Calculated properties

formula; system; theory; remark; Hf 4f7/2 core ionization energy (relative to the vacuum level of the surface with no adsorbate, calibrated using one experimental peak) [eV]
hydroxylated monoclinic HfO2(-111), with 2.3 terminal OH, 2.3 bridging OH and 2.3 H2O per nm²; "surface Hf atom (bonded to 6 O, and to F of the adsorbate; 1.8 Å below the adsorbate-free surface's top heavy atom; one of 2 alike) beside reacted XeF2 (split into Xe (with no bond to the surface) and 2 × F (on Hf)), coverage 0.76 per nm²"; PBEsol ΔSCF on r2SCAN+rVV10 geometries; "its lab check passed, but had no case like this; its calibration, in a metal, may not carry over; other products may be lower; less sure for a transition metal in a compound"; 20.68